compound, symmetry, system, theory, mean distance to the closest neighbouring atom [angstrom], film thickness (nucleus to nucleus) [angstrom], minimum atomic pair distance r_min [angstrom]
SrCuMnSe3(010) surface, P2_1/m, 7.8 Å film, DFT (PBEsol), 2.465, 6.551, 2.328
FeBiO4(110) surface, I4_1md, 4.8 Å film, DFT (r2SCAN), 1.818, 4.153, 1.688
CrIr5(110) surface, Amm2, 6.9 Å film, DFT (PBEsol), 2.545, 5.434, 2.462
SrY4In5(101) surface, P4/mmm, 11.1 Å film, DFT (r2SCAN), 3.199, 10.07, 3.091
zirconium (Zr), Fm-3m, "(110) slab, 11.0 Å film", DFT (r2SCAN), 3.108, 9.323, 3.070
CoNi2Cu(100) surface, I4/mmm, 3.5 Å film, DFT (PBEsol), 2.353, 2.288, 2.335
trinickel boride (Ni3B), I-4, "(100) slab, 8.3 Å film", DFT (r2SCAN), 2.006, 7.607, 1.939
Hf5MnFe4(110) surface, P4/mmm, 8.8 Å film, DFT (PBEsol), 2.606, 6.674, 2.544